* AuAgSn₃ [C2, #5], under +3.6% shear between [001] and [010]: PBEsol DOS within ~0.2 eV of EF 0.373 states/eV per atom, ΔE vs. the undeformed cell 1.531 meV per atom, shear stress τ 0.605 GPa
* TiTaSi₂ [P-6m2, #187]: PBE DOS within ~0.2 eV of EF 0.415 states/eV per atom, average Fermi velocity 6.645 10⁵ m/s
* B₄N₂AsP [P1, #1]: WC DOS within ~0.2 eV of EF 0.138 states/eV per atom
* LiAu₂ [P-3m1, #164], (0001) plane strained biaxially by +3.6%: PBE DOS within ~0.2 eV of EF 0.253 states/eV per atom, average Fermi velocity 11.63 10⁵ m/s, mean in-plane normal stress in the tension-positive convention 6.630 GPa
* Mn₂Co₄GaPb [R-3m, #166]: r2SCAN DOS within ~0.2 eV of EF 0.557 states/eV per atom, near-EF spin polarization 5.58 %, maximum site-projected spin moment 3.152 μ_B
* Zr₃TiN₄ [Pm-3m, #221]: PBEsol DOS within ~0.2 eV of EF 0.385 states/eV per atom
* ZrSnS₂Se₂ [P2/m, #10], (100) plane strained biaxially by -1.5%: optB88-vdW DOS within ~0.2 eV of EF 0.184 states/eV per atom
* BiTaSe4 [P-6m2]: WC DOS within ~0.2 eV of EF 0.727 states/eV per atom
* AuIn₄ [Ccce, #68]: LDA DOS within ~0.2 eV of EF 0.397 states/eV per atom
* TaMoS4, sheet, -0.5% uniaxial strain in its plane, at right angles to a shortest lattice vector: PBE DOS within ~0.2 eV of EF 0.446 states/eV per atom, ΔE vs. the undeformed cell 0.322 meV per atom, uniaxial stress as force per unit width (positive for tension) -0.611 N/m
* NbWS₂Te₂ [P3m1, #156], +0.5% axial strain in the [1-100] direction: r2SCAN DOS within ~0.2 eV of EF 0.608 states/eV per atom
* RuNbP₂ [P3m1, #156], P = 6 GPa: PBE DOS within ~0.2 eV of EF 0.855 states/eV per atom, average Fermi velocity 3.469 10⁵ m/s
* Pd₂SeTe, 2D slab, keeping the Ni₂SeTe lattice: r2SCAN DOS within ~0.2 eV of EF 0.624 states/eV per atom
* IrTe₂ [Pnnm, #58]: WC DOS within ~0.2 eV of EF 0.817 states/eV per atom
* Sc₂CuSnN₄ [P-6m2, #187]: LAK DOS within ~0.2 eV of EF 0.386 states/eV per atom
* NiAgAl2 [R3m], +3% biaxial strain in the (0001) plane: r2SCAN DOS within ~0.2 eV of EF 0.496 states/eV per atom, average Fermi velocity 5.603 10⁵ m/s